Calculated properties

DFT (PBE) predicts that a slab model of the (100) surface of Zr2Zn (about 8 Å thick, with cadmium in place of the outermost zinc) has an average nearest-neighbour interatomic distance of 2.952 Å, a separation of the outermost nuclei along the surface normal of 7.281 Å and a shortest interatomic distance between a substituted site and the remainder of the film of 3.119 Å.

rev-vdW-DF2 predicts that a sheet of SnBiSbTe4 in R3m (2 layers) has a cleaving energy of 0.3 J m⁻².

PET-OMAD-S (machine-learned potential) gives Ag4Cu4Zn3Cd in No. 25 (remark: doubtful: the cell and its end members may not have kept one structure) an E_mix (ref. AgCuCd and AgCuZn, both Imma) of 0.798 meV atom⁻¹.

HSE06 hybrid DFT gives a (110) slab of diaspore (HAlO2) in No. 62 (4.1 Å thick film) an electron affinity χ of 2.2 eV.